First-principles data

Q: What does DFT-r2SCAN give for GePt7 [Fm-3m]?
A: The formation enthalpy is -0.12 eV atom⁻¹.

Task: estimate the DFT-r2SCAN result for C3Hf2Ta [Pnma].
Answer: formation enthalpy -0.98 eV atom⁻¹

Task: estimate the DFT-r2SCAN result for Dy5S4 [R-3m].
Answer: formation enthalpy -2.01 eV atom⁻¹

Q: What does optB86b-vdW give for AuPd2Te6 [P-31m]?
A: The formation enthalpy is -0.24 eV atom⁻¹.

Q: What does HSEsol give for GaGe26Te27 [Fm-3m]?
A: The formation enthalpy is -0.05 eV atom⁻¹.

Q: What does r2SCAN+rVV10 give for Ta2Te3 [C2/m]?
A: The formation enthalpy is -0.41 eV atom⁻¹.

Task: estimate the DFT-r2SCAN result for Ba2O18Ru7 [P-1].
Answer: formation enthalpy -1.51 eV atom⁻¹

Q: What does DFT-r2SCAN give for B4Mo3Ti3 [Amm2]?
A: The formation enthalpy is -0.71 eV atom⁻¹.